silver tantalate in R-3c by DFT (r2SCAN) → ρ 9.23 g/cm^3, ΔE vs. competing phases -1 meV/atom, cohesive energy 6.07 eV atom⁻¹ [expt.: AgTaO3 (perovskite type): density = 9.244 g/cm³ (X-ray cell volume)]
GdSc22CrTe12Se24 in Pmm2 by r²SCAN+rVV10 → ρ 4.81 g/cm^3, ΔE vs. competing phases 48 meV/atom, cohesive energy 4.98 eV atom⁻¹
SrAg35 intermetallic in P-6m2 by DFT (r2SCAN) → ρ 10.00 g/cm^3, ΔE vs. competing phases 42 meV/atom, cohesive energy 2.83 eV atom⁻¹, N(EF) 0.27 per eV per atom
scandium zirconium nitride Sc4ZrN4 in C2/m by DFT (r2SCAN) → ρ 4.65 g/cm^3, ΔE vs. competing phases 18 meV/atom, cohesive energy 6.48 eV atom⁻¹, N(EF) 0.24 per eV per atom
hafnium nickel indium antimonide Hf2Ni2InSb in I-42d by DFT (r2SCAN) → ρ 10.53 g/cm^3, ΔE vs. competing phases -78 meV/atom, cohesive energy 5.14 eV atom⁻¹
Ca3V12O29(BO3) in P1 by hybrid DFT (HSE06) → ρ 3.18 g/cm^3, ΔE vs. competing phases 33 meV/atom
Hf9PdZn3Pb intermetallic in Cmcm by DFT (r2SCAN) → ρ 12.28 g/cm^3, ΔE vs. competing phases 25 meV/atom, cohesive energy 5.15 eV atom⁻¹, N(EF) 0.63 per eV per atom
FeNi3 intermetallic in Cmmm by DFT (r2SCAN) → ρ 8.86 g/cm^3, ΔE vs. competing phases 39 meV/atom, cohesive energy 4.75 eV atom⁻¹, N(EF) 0.70 per eV per atom
potassium sodium bismuth sulfide KNaBiS2 in Pc by r²SCAN+rVV10 → ρ 3.86 g/cm^3, ΔE vs. competing phases 92 meV/atom, cohesive energy 3.09 eV atom⁻¹
Ti2TaC2N in P6_3/mmc by DFT (r2SCAN) → ρ 8.51 g/cm^3, ΔE vs. competing phases 18 meV/atom, cohesive energy 7.46 eV atom⁻¹, N(EF) 0.14 per eV per atom
lithium molybdenum sulfide Li4Mo3S5 in P-1 by DFT (r2SCAN) → ρ 4.09 g/cm^3, ΔE vs. competing phases 46 meV/atom, cohesive energy 4.31 eV atom⁻¹
Bi2Si3O9 in P63/m by DFT (r2SCAN) → ρ 5.56 g/cm^3, ΔE vs. competing phases 3 meV/atom, cohesive energy 5.60 eV atom⁻¹